Simulation summary

[PBEsol] single Cl atom adsorbed on Ir(110): distance to the nearest Ir atom (at the easiest hop's saddle) = 2.25 Å, height above the clean surface's outermost atom (at the easiest hop's saddle) = 2.28 Å, Bader charge (at the easiest hop's saddle) = -0.38 e, magnitude of its Hirshfeld spin moment (at the easiest hop's saddle) = 0.00 μB